| formula | system | method | remark | result |
|---|---|---|---|---|
| interstitial H near the interface of amorphous HfO2 on monolayer WSe2 | 0.3 Å into the monolayer WSe2 from interface 1, bonded to 1 O at charge +1, bonded to 1 Hf at charge -1 | TASK | one site in one model; the same calculation in HSE06 missed its lab check | effective correlation energy U (charge 0) -3.15 eV |
| Ga replacing As near the interface of Al$_2$O$_3$ on As-terminated GaAs(001) | 1.5 Å into the GaAs from interface 2, the lower As-terminated (001) face of GaAs against Al2O3, at a site bonded to 1 Al + 1 As + 2 Ga | r2SCAN | one site in one model; includes a wider rearrangement of the stack; not converged with the cell's size; the same calculation in HSE06 missed its lab check | effective correlation energy U (charge +1) 0.15 eV; effective correlation energy U (charge 0) 0.20 eV |
| C on Si's site near the interface of nitrided SiO2 on the polar faces of 4H-SiC | 1.1 Å into the 4H-SiC from interface 2, the C face, (000-1), of 4H-SiC against nitrided SiO2, at a site bonded to 2 C + 2 N | TASK | one site in one model; includes a wider rearrangement of the stack; the same calculation in HSE06 missed its lab check | effective correlation energy U (charge -1) 0.80 eV |
| interstitial O near the interfaces of the Si(001)/SiO$_2$/Hf$_{0.5}$Zr$_{0.5}$O$_2$ stack | 0.6 Å into the Si from interface 1, the upper (001) face of Si against SiO2, bonded to 2 Si at charge 0, bonded to 2 Si at charge -2 | TASK | one site in one model; its rebonding leaves an atom further out short of a bond; the defect moves or rebonds away from this site; not converged with the cell's size; its depth differs with its charge; the same calculation in HSE06 missed its lab check | effective correlation energy U (charge -1) 0.29 eV |
| oxygen interstitial near the heterointerface of an amorphous HfO$_2$ film on amorphous InGaZn$_4$O$_7$ | 0.5 Å into the amorphous InGaZn4O7 from interface 1, bonded to 2 O at charge +2, bonded to 2 Hf + 1 Zn at charge -2 | HSE06 | one site in one model; includes a wider rearrangement of the stack; the defect moves or rebonds away from this site; this method missed its lab check | effective correlation energy U (charge -1) -0.49 eV |
| Al vacancy near the interface of a SiO$_2$ layer on the polar faces of Al$_{0.25}$Ga$_{0.75}$N | 1.4 Å into the Al0.25Ga0.75N from interface 2, the N face, (000-1), of Al0.25Ga0.75N against SiO2, at a site bonded to 4 N | HISS | one site in one model; the defect moves or rebonds away from this site; includes a wider rearrangement of the stack; the same calculation in HSE06 missed its lab check | effective correlation energy U (charge 0) 0.05 eV; effective correlation energy U (charge -1) 0.32 eV |
| interstitial C near the interface of HfO2/SiO2 on Si(001) (model 2) | 0.1 Å into the amorphous SiO2 from interface 3, the second interface of SiO2 with HfO2, bonded to 2 O + 1 Si at charge +2, bonded to 1 Hf + 1 O + 1 Si at charge -1 | HSE06 | one site in one model; includes a wider rearrangement of the stack; not converged with the cell's size; this method missed its lab check | effective correlation energy U (charge +1) -0.14 eV; effective correlation energy U (charge 0) 0.58 eV |
| near-interface O_i at the GaN(0001)/Al$_2$O$_3$ interface | 0.0 Å into the GaN from interface 2, the N face, (000-1), of GaN against Al2O3, bonded to 3 Ga at charge +2, bonded to 3 Al at charge -2 | HISS | one site in one model; not converged with the cell's size; its depth differs with its charge; the same calculation in HSE06 missed its lab check | effective correlation energy U (charge -1) -1.40 eV |
| oxygen interstitial near the heterointerface of an amorphous Al$_2$O$_3$ film on amorphous SiO$_2$ | 5.5 Å into the amorphous Al2O3 from interface 2, bonded to 1 O at charge +2, bonded to 2 Al at charge -2 | HISS | one site in one model; includes a wider rearrangement of the stack; not converged with the cell's size; an unsure charge correction; the same calculation in HSE06 missed its lab check | effective correlation energy U (charge +1) 1.45 eV |
| single As vacancy near where HfO$_2$ meets the Ga-terminated (001) face of GaAs | 7.6 Å into the GaAs from interface 1, the upper cation-terminated (001) face of GaAs against HfO2, at a site bonded to 4 Ga | TASK | one site in one model; the defect moves or rebonds away from this site; includes a wider rearrangement of the stack; the same calculation in HSE06 missed its lab check | effective correlation energy U (charge -2) -0.76 eV |
| near-interface H_i at the GaN(0001)/Al$_2$SiO$_5$ interface | 1.8 Å into the GaN from interface 1, the Ga face, (0001), of GaN against Al2SiO5, bonded to 1 N at charge +1, bonded to 1 Ga at charge -1 | HSE06 | one site in one model; the H stays a proton, with its electrons on the stack's own atoms; its depth differs with its charge; this method missed its lab check | effective correlation energy U (charge 0) -1.24 eV |
| interstitial H near the HfO$_2$/Ge(001) interface | 0.4 Å into the Ge from interface 2, the lower (001) face of Ge against HfO2, bonded to 1 O at charge +1, bonded to 1 O at charge -1 | TASK | one site in one model; includes a wider rearrangement of the stack; its rebonding leaves an atom further out short of a bond; the H stays a proton, with its electrons on the stack's own atoms; its depth differs with its charge; the same calculation in HSE06 missed its lab check | effective correlation energy U (charge 0) -3.69 eV |
| interstitial O near SiO$_2$ on Si-strained Si$_{0.5}$Ge$_{0.5}$(001) | 1.7 Å into the Si0.5Ge0.5 from interface 1, bonded to 2 Si at charge 0, bonded to 3 Si at charge -2 | r2SCAN | one site in one model; its depth differs with its charge; the same calculation in HSE06 missed its lab check | effective correlation energy U (charge -1) -3.71 eV |
| O-vacancy defect near the interface of an amorphous Y$_2$O$_3$ film on amorphous SiO$_2$ | 4.3 Å into the amorphous Y2O3 from interface 1, at a site bonded to 3 Y | TASK | one site in one model; a lower structure may be missing; the same calculation in HSE06 missed its lab check | effective correlation energy U (charge +1) 0.79 eV |
| oxygen vacancy close to the interface between nitrided SiO$_2$ and Si(001) | 4.0 Å into the amorphous SiO2 from interface 1, at a site bonded to 2 Si | HISS | one site in one model; the same calculation in HSE06 missed its lab check | effective correlation energy U (charge +1) -1.91 eV |
| Si on Hf's site near the interface of monoclinic HfO2(001) on amorphous SiO2 | 3.9 Å into the monoclinic HfO2 from interface 1, at a site bonded to 7 O | TASK | one site in one model; the same calculation in HSE06 missed its lab check | effective correlation energy U (charge -1) -0.18 eV |
| an As vacancy near the interface of pseudomorphic Al0.25Ga0.75As on GaAs(001) | 5.0 Å into the Al0.25Ga0.75As from interface 1, at a site bonded to 1 Al + 3 Ga | HSE06 | one site in one model; the defect moves or rebonds away from this site; includes a wider rearrangement of the stack; not converged with the cell's size; this method missed its lab check | effective correlation energy U (charge -2) -0.22 eV |
| O interstitial in amorphous In-Ga-Zn-O (In:Ga:Zn = 10:1:1) | at a site where it rests at charge 0 as a peroxide ion, with O bonded to In at 2.23 Å, In at 2.25 Å, and O bonded to Zn at 1.97 Å, In at 2.26 Å, In at 2.41 Å | r2SCAN | a learned potential made the glass; not checked against measurements, and a related check on crystals missed; a single hole may be bound too weakly; one site in one model | effective correlation energy U -0.18 eV |
| oxygen vacancy near the SiO$_2$/Ge(001) interface | 2.8 Å into the amorphous SiO2 from interface 2, at a site bonded to 2 Si | r2SCAN | one site in one model; not converged with the cell's size; the same calculation in HSE06 missed its lab check | effective correlation energy U (charge +1) -1.38 eV |
| O-site N near the a-Al$_2$O$_3$/a-InGaZn$_4$O$_7$ interface | 1.0 Å into the amorphous InGaZn4O7 from interface 1, at a site bonded to 1 Al + 2 Ga + 1 Zn | HISS | one site in one model; a nearby site is lower; a lower state of another sort isn't counted; includes a wider rearrangement of the stack; not converged with the cell's size; an unsure charge correction; the same calculation in HSE06 missed its lab check | effective correlation energy U (charge +4) -0.19 eV |
| Hf-site In near the a-HfO$_2$/a-In$_2$O$_3$ interface | 0.4 Å into the amorphous HfO2 from interface 1, at a site bonded to 6 O | HSE06 | one site in one model; involves a charge at which the stack's own anions bond to each other; not converged with the cell's size; this method missed its lab check | effective correlation energy U (charge 0) -0.70 eV |
| interstitial H near the Si$_3$N$_4$/GaN interfaces on both polar faces | 2.3 Å into the GaN from interface 1, the Ga face, (0001), of GaN against Si3N4, bonded to 1 N at charge +1, bonded to 2 Ga at charge -1 | HISS | one site in one model; the same calculation in HSE06 missed its lab check | effective correlation energy U (charge 0) -2.03 eV |
| interstitial O near the HfO$_2$/Si(001) interface | 0.9 Å into the amorphous HfO2 from interface 2, the lower (001) face of Si against HfO2, bonded to 1 Hf + 1 Si at charge 0, bonded to 1 Hf + 1 Si at charge -2 | r2SCAN | one site in one model; its rebonding leaves an atom further out short of a bond; the defect moves or rebonds away from this site; the same calculation in HSE06 missed its lab check | effective correlation energy U (charge -1) -3.00 eV |
| In-vacancy defect near the Al$_2$O$_3$–In$_{0.5}$Ga$_{0.5}$As(001) (cation-terminated) interface | 9.3 Å into the In0.5Ga0.5As from interface 2, the lower cation-terminated (001) face of In0.5Ga0.5As against Al2O3, at a site bonded to 4 As | HISS | one site in one model; the defect moves or rebonds away from this site; not converged with the cell's size; the same calculation in HSE06 missed its lab check | effective correlation energy U (charge +1) 0.87 eV; effective correlation energy U (charge 0) -0.74 eV; effective correlation energy U (charge -1) 0.37 eV |
| near-interface H_i at the Al$_{0.25}$Ga$_{0.75}$N(0001)/Al$_2$O$_3$ interface | 4.6 Å into the amorphous Al2O3 from interface 2, the N face, (000-1), of Al0.25Ga0.75N against Al2O3, bonded to 1 O at charge +1, bonded to 1 Al at charge -1 | HSE06 | one site in one model; its depth differs with its charge; this method missed its lab check | effective correlation energy U (charge 0) -3.48 eV |
| interstitial Si near the interface of SiO2 on Si3N4 | 2.4 Å into the amorphous Si3N4 from interface 1, bonded to 2 N + 1 O + 1 Si at charge +2, bonded to 2 N + 1 Si at charge -2 | TASK | one site in one model; includes a wider rearrangement of the stack; the defect moves or rebonds away from this site; the same calculation in HSE06 missed its lab check | effective correlation energy U (charge +1) 0.84 eV |
| near-interface V_O, amorphous SiO$_2$ on 1L MoS$_2$ | 3.2 Å into the amorphous SiO2 from interface 2, at a site bonded to 2 Si | HSE06+D3(BJ) | one site in one model; not converged with the cell's size; this method missed its lab check | effective correlation energy U (charge +1) -0.85 eV |
| interstitial O near the interface of amorphous SiO2 on amorphous InGaZnO4 (model 2) | 6.3 Å into the amorphous InGaZnO4 from interface 2, bonded to 1 Ga + 1 In + 1 Zn at charge +2, bonded to 1 Ga + 1 In + 1 Zn at charge -2 | HSE06 | one site in one model; the defect moves or rebonds away from this site; its depth differs with its charge; this method missed its lab check | effective correlation energy U (charge 0) 1.04 eV |
| indium interstitial near the heterointerface of an amorphous Al$_2$O$_3$ film on amorphous InGa$_3$Zn$_2$O$_8$ | 2.8 Å into the amorphous InGa3Zn2O8 from interface 1, bonded to 6 O at charge +3, bonded to 1 Ga + 3 O at charge +1 | TASK | one site in one model; includes a wider rearrangement of the stack; not converged with the cell's size; the same calculation in HSE06 missed its lab check | effective correlation energy U (charge +2) -0.44 eV |
| In on As's site near the interface of HfO2 on In-terminated InAs(001) | 5.0 Å into the InAs from interface 2, the lower cation-terminated (001) face of InAs against HfO2, at a site bonded to 4 In | HISS | one site in one model; the same calculation in HSE06 missed its lab check | effective correlation energy U (charge +1) 0.29 eV; effective correlation energy U (charge 0) 0.28 eV; effective correlation energy U (charge -1) 0.37 eV |
| O-vacancy defect near the interface of an amorphous ZrO$_2$ film on amorphous Al$_2$O$_3$ | 0.1 Å into the amorphous Al2O3 from interface 1, at a site bonded to 2 Al + 1 Zr | TASK | one site in one model; includes a wider rearrangement of the stack; not converged with the cell's size; a lower structure may be missing; the same calculation in HSE06 missed its lab check | effective correlation energy U (charge +1) -1.48 eV |
| an O vacancy near the interface of amorphous ZrO2 on amorphous SiO2 | 4.0 Å into the amorphous ZrO2 from interface 2, at a site bonded to 3 Zr | TASK | one site in one model; a nearby site is lower; a lower state of another sort isn't counted; a lower structure may be missing; the same calculation in HSE06 missed its lab check | effective correlation energy U (charge +1) 0.57 eV |